{"formula": "clean monoclinic ZrO₂(1̄11) surface", "case": "C atom (bonded to 3 H and Al; one of 2 alike) of intact adsorbed AlMe2(OiPr), coverage = 0.75/nm2", "xc": "r²SCAN ΔSCF on r²SCAN+rVV10 geometries", "remark": "not checked against measurements", "C 1s binding energy shift relative to C bonded to 3 H and Al in gas-phase AlMe2(OiPr) [eV]": -1.01, "initial-state part of the C 1s shift (relative to C bonded to 3 H and Al in gaseous AlMe2(OiPr)) [eV]": 0.30, "ΔBE_fs of C 1s referenced to C bonded to 3 H and Al in gaseous Me2Al(OiPr) [eV]": -1.31}
{"formula": "bare Si(100), with buckled dimers (p(2×2))", "case": "C atom (in C4H13N2Si; bonded to 3 H and N; C-N 1.45 Å) of reacted SiH(NMe2)3 (split into C4H13N2Si (on Si) and C2H6N (on Si)), coverage 0.85 per nm²", "xc": "r²SCAN ΔSCF on r²SCAN+rVV10 geometries", "remark": "not checked against measurements; other products may be lower", "chemical shift ΔEb of the C 1s core level relative to C with 3 H and one N as bonded neighbours in an isolated HSi(NMe2)3 molecule [eV]": -0.12}
{"formula": "β-Si3N4(0001) with 6.0 NH2 and 6.0 NH per nm²", "case": "C atom (in a molecule with no bond to the surface; bonded to O and 2 C; one of 2 alike) of intact adsorbed 2,2,6,6-tetramethyl-3,5-heptanedione (enol), coverage 0.67 per nm²", "xc": "r²SCAN ΔSCF on r²SCAN+rVV10 geometries", "remark": "not checked against measurements; less sure, as electrons probably drifted into a level that the hole pulls down", "core-level C 1s binding-energy shift (relative to C bonded to O and 2 C in gaseous Hthd, a mean over 2 such atoms) [eV]": -0.66, "final-state (screening) part of the C 1s shift (relative to C bonded to O and 2 C in gaseous Hthd, a mean over 2 such atoms) [eV]": -0.75}
{"formula": "clean monoclinic HfO₂(1̄11) surface", "case": "C atom (bonded to 3 H and N; C-N 1.46 Å) of intact adsorbed Zr(NMe2)4, coverage = 0.76/nm2", "xc": "PBEsol ΔSCF on r²SCAN+rVV10 geometries", "remark": "not checked against measurements", "C 1s XPS binding-energy shift referenced to the 8-atom mean for C bonded to 3 H and N in gaseous Zr[N(CH3)2]4 [eV]": -0.09}
{"formula": "4H-SiC", "sg": "P63mc", "case": "Al on Si's site next to F on C's site, 4H polytype, charge +2, on the C site with 4 Si at 1.89 Å and the Si site with 4 C at 1.89 to 1.90 Å, atom: C with 3 Si at 1.85 to 1.88 Å and 1 Al at 1.93 Å, 1.9 Å from the defect", "xc": "r²SCAN ΔSCF", "remark": "such values missed their lab check", "C 1s core-level shift relative to the same site in the perfect crystal [eV]": 0.22, "C 1s core-level shift with respect to the site-averaged pristine bulk value [eV]": 0.24, "initial-state contribution to the C 1s core-level shift relative to the same site in the perfect crystal [eV]": 0.22, "core-hole screening component of the carbon 1s XPS chemical shift vs. the same crystallographic site in the defect-free crystal [eV]": 0.00}
{"formula": "SiO₂/4H-SiC (polar faces)", "case": "C atom (bonded to 1 H at 1.09 Å and 3 Si at 1.85 to 1.86 Å; bonded to the added H; 3.9 Å into the 4H-SiC from the interface at the Si face (0001) of 4H-SiC) at a Si vacancy with added 2 H (charge -1; spin moment 1 μB; 3.4 Å into the 4H-SiC from the interface at the Si face (0001) of 4H-SiC) in a stack", "xc": "r²SCAN ΔSCF on HSE06 geometries", "remark": "atoms' shifts narrowly missed their lab check; one small model of the interface; the mean of any spin-split line", "C 1s chemical shift relative to the same atom in the absence of the defect [eV]": -0.47}
{"formula": "α-cristobalite SiO₂(101) surface with 4.9 single silanol groups per nm²", "case": "C atom (in C12H14O3Y; bonded to H, 2 C and Y; one of 6 alike) of the adsorbed product of the step O-Y(MeCp)2* + O3 → O-Y(MeCp)(MeCpO3)* (earlier: Y(MeCp)3 binds at O-H and loses MeCp as MeCpH), coverage = 0.61/nm2", "xc": "r²SCAN ΔSCF on r²SCAN+rVV10 geometries", "remark": "not checked against measurements; the product may have lower forms", "core-level C 1s binding-energy shift (relative to C bonded to H, 2 C and Y in gaseous Y(MeCp)3, C-C 1.41 Å, C-Y 2.72 Å) [eV]": -0.18, "initial-state part of the C 1s shift (relative to C bonded to H, 2 C and Y in gaseous Y(MeCp)3, C-C 1.41 Å, C-Y 2.72 Å) [eV]": 0.28, "final-state (screening) part of the C 1s shift (relative to C bonded to H, 2 C and Y in gaseous Y(MeCp)3, C-C 1.41 Å, C-Y 2.72 Å) [eV]": -0.46}
{"formula": "bare Ru(0001)", "case": "C atom (bonded to 3 H and C) of intact adsorbed Si(nPr)(OMe)3, coverage 0.63 per nm²", "xc": "RPBE ΔSCF on r²SCAN+rVV10 geometries", "remark": "not checked against measurements", "core-level C 1s binding-energy shift (relative to C bonded to 3 H and C in gaseous Si(nPr)(OMe)3, after adding the adsorbate-free surface's work function) [eV]": -0.99}
{"formula": "hydroxylated (001) face of anatase-phase TiO₂ bearing 4.7 terminal OH groups per square nanometer", "case": "C atom (in C3H6O; bonded to O and 2 C, and to O of the surface) of reacted acetone (turned into C3H7O2 (with OH from the slab, on Ti)), coverage = 0.78/nm2", "xc": "r²SCAN ΔSCF on r²SCAN+rVV10 geometries", "remark": "not checked against measurements; the real surface's full reconstruction is left out; other products may be lower", "core-level C 1s binding-energy shift (relative to C bonded to O and 2 C in gaseous acetone) [eV]": -0.23, "initial-state part of the C 1s shift (relative to C bonded to O and 2 C in gaseous acetone) [eV]": 1.59, "final-state (screening) part of the C 1s shift (relative to C bonded to O and 2 C in gaseous acetone) [eV]": -1.82}
{"formula": "bare Mo(110)", "case": "C atom (bonded to 3 H and O; one of 3 alike) of intact adsorbed SiPh(OMe)3, coverage 0.65 per nm²", "xc": "PBEsol ΔSCF on r²SCAN+rVV10 geometries", "remark": "not checked against measurements", "core-level C 1s binding-energy shift (relative to C bonded to 3 H and O in gaseous SiPh(OMe)3, after adding the adsorbate-free surface's work function) [eV]": -0.79}
{"formula": "Ir(111), with a quarter layer of O in fcc hollows (2×2)", "case": "C atom (bonded to 2 H and 2 C; one of 2 alike) of intact adsorbed BuSH, coverage 0.98 per nm²", "xc": "r²SCAN ΔSCF on r²SCAN+rVV10 geometries", "remark": "not checked against measurements; the hole is probably overscreened in this small cell", "core-level C 1s binding-energy shift (relative to C bonded to 2 H and 2 C in gaseous BuSH, the lower in binding energy of 2 such, after adding the adsorbate-free surface's work function) [eV]": -0.58, "initial-state part of the C 1s shift (relative to C bonded to 2 H and 2 C in gaseous BuSH, the lower in binding energy of 2 such, after adding the adsorbate-free surface's work function) [eV]": 0.90, "final-state (screening) part of the C 1s shift (relative to C bonded to 2 H and 2 C in gaseous BuSH, the lower in binding energy of 2 such, after adding the adsorbate-free surface's work function) [eV]": -1.48}
{"formula": "hydroxylated α-Al2O3(0001), with 15.3 bridging OH per nm²", "case": "C atom (in C10H14IrO4; bonded to 3 H and C; C-C 1.52 Å; one of 2 alike) of the adsorbed product of the step O-H* + Ir(acac)3 → O-Ir(acac)2* + Hacac, coverage 0.73 per nm²", "xc": "r²SCAN ΔSCF on r²SCAN+rVV10 geometries", "remark": "not checked against measurements; the product may have lower forms", "core-level C 1s binding-energy shift (relative to C bonded to 3 H and C in gaseous Ir(acac)3) [eV]": -1.34, "initial-state part of the C 1s shift (relative to C bonded to 3 H and C in gaseous Ir(acac)3) [eV]": -0.72, "final-state (screening) part of the C 1s shift (relative to C bonded to 3 H and C in gaseous Ir(acac)3) [eV]": -0.62}
{"formula": "AlN(0001) slab with three F adatoms per four first-layer Al atoms", "case": "C atom (bonded to O and 2 C; one of 2 alike) of intact adsorbed acetylacetone (enol), coverage = 1.00/nm2", "xc": "PBEsol ΔSCF on r²SCAN+rVV10 geometries", "remark": "not checked against measurements; the slab has an unscreened polarization field; a bond of the surface opens; less sure, as electrons probably drifted into a level that the hole pulls down", "core-level C 1s binding-energy shift relative to C bonded to O and 2 C in gaseous Hacac, C-O 1.25 Å, C-C 1.43 to 1.50 Å [eV]": 0.73}
{"formula": "Pt(111), with a quarter layer of O in fcc hollows (2×2)", "case": "C atom (in CO; bonded to O, and to Pt of the surface) of the adsorbed product of the step Ru(dmbd)(CO)3 → Ru(dmbd)(CO)2* + CO* (dmbd = 2,3-dimethylbutadiene), coverage 0.94 per nm²", "xc": "PBEsol ΔSCF on r²SCAN+rVV10 geometries", "remark": "not checked against measurements; the program warned about the relaxation's electronic state; the product may have lower forms", "chemical shift ΔEb of the C 1s photoelectron line, aligned to vacuum by adding the pre-adsorption work function and referred to C attached to O and Ru in gas-phase Ru(dmbd)(CO)₃ [eV]": -0.49}
{"formula": "bare (110)-oriented tungsten surface", "case": "C atom (in CH3O; bonded to 3 H and O) of reacted Si(nPr)(OMe)3 (split into C5H13O2Si (on W) and CH3O (on W)), coverage = 0.67/nm2", "xc": "PBEsol ΔSCF on r²SCAN+rVV10 geometries", "remark": "not checked against measurements; other products may be lower", "core-level C 1s binding-energy shift (relative to C bonded to 3 H and O in gaseous Si(nPr)(OMe)3, a mean over 3 such atoms, after adding the adsorbate-free surface's work function) [eV]": -1.27}
{"formula": "clean β-Ga₂O₃(010) slab", "case": "C atom (in C4H12N2Si; bonded to 3 H and N; C-N 1.50 Å) of reacted SiH(NMe2)3 (split into C4H12N2Si (on Ga and O), H (on Ga) and C2H6N (on Ga)), coverage = 0.73/nm2", "xc": "r²SCAN ΔSCF on r²SCAN+rVV10 geometries", "remark": "not checked against measurements; the surface is metastable, as it has a lower form; other products may be lower", "chemical shift ΔEb of the C 1s core level relative to C with 3 H and one N as bonded neighbours in an isolated HSi(NMe2)3 molecule [eV]": 0.70, "C 1s core-level shift in the initial-state approximation, referenced to C bonded to 3 H and N in gaseous HSi(NMe2)3 [eV]": 1.86, "relaxation contribution to the C 1s BE shift relative to C bonded to 3 H and N in the free SiH(NMe2)3 molecule [eV]": -1.16}
{"formula": "bare RuAl(110)", "case": "C atom (bonded to H and 2 C, and to Ru of the surface; one of 4 alike) of intact adsorbed phenol, coverage 1.00 per nm²", "xc": "PBEsol ΔSCF on r²SCAN+rVV10 geometries", "remark": "not checked against measurements", "core-level C 1s binding-energy shift (relative to C bonded to H and 2 C in gaseous phenol, a weighted mean over 5 such atoms, after adding the adsorbate-free surface's work function) [eV]": -1.15}
{"formula": "bare (111)-oriented copper surface", "case": "C atom (bonded to 3 H and Si; one of 2 alike) of intact adsorbed SiMe2(OMe)2, coverage = 1.14/nm2", "xc": "RPBE ΔSCF on r²SCAN+rVV10 geometries", "remark": "not checked against measurements; the hole is probably overscreened in this small cell", "core-level C 1s binding-energy shift (relative to C bonded to 3 H and Si in gaseous SiMe2(OMe)2, after adding the adsorbate-free surface's work function) [eV]": -0.41}
{"formula": "bare cubic TaN(100), distorted", "case": "C atom (bonded to 3 C and Ru) of intact adsorbed Ru(EtCp)2, coverage 0.65 per nm²", "xc": "RPBE ΔSCF on r²SCAN+rVV10 geometries", "remark": "not checked against measurements; the thin slab distorts; the surface is metastable, as it has a lower form; a lower magnetic state wasn't used; partly dissociated, with a bond stretched by over 18%; the slab is probably too thin, so it may be 0.4 eV off; a bond of the surface opens", "core-level C 1s binding-energy shift (relative to C bonded to 3 C and Ru in gaseous Ru(EtCp)2, after adding the adsorbate-free surface's work function) [eV]": -1.93}
{"formula": "fluorinated ZnO(101̄0) surface of wurtzite, 11.9 F per nm²", "case": "C atom (bonded to 3 H and O) of intact adsorbed MeOH, coverage = 0.75/nm2", "xc": "PBEsol ΔSCF on r²SCAN+rVV10 geometries", "remark": "not checked against measurements; the surface is metastable, as it has a lower form", "C 1s binding energy shift relative to C bonded to 3 H and O in gas-phase methanol [eV]": -0.14}
{"formula": "bare (111)-oriented palladium surface", "case": "C atom (bonded to O and Mo, and to Pd of the surface; one of 2 alike) of intact adsorbed Mo(CO)6, coverage = 0.95/nm2", "xc": "RPBE ΔSCF on r²SCAN+rVV10 geometries", "remark": "not checked against measurements; at best metastable, as a reacted form is lower", "C 1s core-level shift (work function of the adsorbate-free surface added) with respect to C bound to O and Mo in gaseous molybdenum hexacarbonyl [eV]": -2.38}
{"formula": "bare Ge(100), with buckled dimers (p(2×2))", "case": "C atom (in C8H24N4Ta; bonded to 3 H and N; one of 8 alike) of reacted Ta(NMe2)5 (split into C8H24N4Ta (on Ge) and C2H6N (on Ge)), coverage 0.78 per nm²", "xc": "HSE06 ΔSCF on r²SCAN+rVV10 geometries", "remark": "not checked against measurements; other products may be lower", "ΔEb C 1s relative to C bonded to 3 H and N in PDMAT vapor [eV]": 0.33}